Computed values

According to PBE0, trigonal CdPb₄SnTe₆ [P3̄m1] has a calculated minimum direct band gap of 1.596 eV. According to PW91, a freestanding sheet of Cl₃I₃PbTi (isotropic in-plane strain of -1.6%) (remark: doubtful) has an ionisation energy of 6.00 eV. At the revPBE+D3(BJ) level, a freestanding sheet of Br₂Cd (using the CdCl₂ cell parameters) shows an ionisation energy of 6.85 eV. According to r²SCAN, trigonal BInNSb [P3m1] ((0001) in-plane biaxial strain of +2.4%, no out-of-plane cell relaxation) has a mean nearest-neighbor separation of 1.920 Å, a shortest Sb–X distance (X in the first shell) of 2.355 Å and a maximum first-shell bond length around antimony of 2.355 Å.